DFT-r2SCAN run on Hf3TiN2 (Amm2) finished: mean atomic volume = 14.6 Å³/atom